First-principles data

- pair of neutral Li and Hg atoms in vacuum, lowest electronic state found, the interaction energy over the bare nuclei's repulsion: scalar-relativistic r2SCAN (remark: not checked against measurements) screening function Φ(R = 0.125 Å) 0.357, screening function Φ(R = 0.15 Å) 0.304, screening function Φ(R = 0.2 Å) 0.225, screening function Φ(R = 0.25 Å) 0.173, screening function Φ(R = 0.3 Å) 0.137, screening function Φ(R = 0.35 Å) 0.110
- H-terminated Si(110) (one H per top Si atom) with 4.8 H per nm² replaced by F, 1.25 nm² cell: r2SCAN+rVV10 (remark: this method missed its lab check on level shifts) modification-induced vacuum level shift, measured against the potential deep inside the slab 0.84 eV
- adsorbed SiCl$_{4}$ on clean Pnma NiSi(010), with b the shortest cell edge, coverage 0.89 per nm², intact: rev-vdW-DF2 (remark: may include a relaxation of the slab itself; the thin slab distorts; the surface is metastable, as it has a lower form; at best metastable, as a reacted form is lower in r2SCAN+rVV10) shortest adsorbate–surface Cl–Ni distance 2.35 Å
- the gas-phase ligand exchange MoCl5 + SiH3N(CH3)2 → Mo(N(CH3)2)Cl4 + SiH3Cl: transition-state theory with Eckart tunneling on r2SCAN-D4//ωB97X-D3(BJ) (remark: not checked against measurements; overstated, as the saddle lies below the reactants) common logarithm of the high-pressure limiting rate coefficient in cm³ molecule⁻¹ s⁻¹ at 100 °C -18.7, common logarithm of the high-pressure limiting rate coefficient in cm³ molecule⁻¹ s⁻¹ at 200 °C -18.3, common logarithm of the high-pressure limiting rate coefficient in cm³ molecule⁻¹ s⁻¹ at 300 °C -18.0, common logarithm of the high-pressure limiting rate coefficient in cm³ molecule⁻¹ s⁻¹ at 400 °C -17.8
- melt-quenched amorphous InGaZnO$_{4}$ (quench rate 3 K/ps), O atom (neighbours Ga at 1.81 Å (which has 4 O), Zn at 2.01 Å (4 O), In at 2.13 Å (5 O); 2.88 Å from the defect) at an O vacancy (charge 0; the missing O was bonded to 1 In and 2 Ga; nearest metals Ga at 1.5 Å, Ga at 1.7 Å, In at 2.4 Å, In at 3.2 Å and Ga at 3.6 Å): DFT (r2SCAN) (remark: such values missed their lab check; a learned potential made the glass) electric quadrupole coupling constant C_Q of the O-17 nucleus 5.13 MHz, EFG tensor asymmetry 0.07
- Ru(0001) with one hcp-bound O atom per four top-layer Ru atoms (2×2 periodicity), surface Ru atom (bonded to O and 9 Ru, and to O of the adsorbate; 1.1 Å below the adsorbate-free surface's top heavy atom) beside adsorbed atomic O, coverage 0.99 per nm²: PBEsol ΔSCF on r2SCAN+rVV10 geometries (remark: a bond of the surface opens) BE(Ru 3d5/2) relative to the Fermi edge with single-line experimental calibration 280.29 eV, XPS chemical shift of Ru 3d5/2 from the substrate component 0.30 eV
- a-Al$_{2}$O$_{3}$ with OH coverage of 7.2 nm⁻², O atom (bonded to C) of intact adsorbed CoCp(CO)2, coverage 0.90 per nm²: PBEsol ΔSCF on r2SCAN+rVV10 geometries (remark: not checked against measurements; one small patch, and a learned potential made the glass; the surface is metastable, as it has a lower form) core-level O 1s binding-energy shift (relative to O bonded to C in gaseous CoCp(CO)2) 0.01 eV
- cubic BN, Ru at an interstitial site: r2SCAN with HSE06 band edges (remark: a lower state may be missing) most positive stable charge state 2 e, lowest value of q among the stable charge states -2 e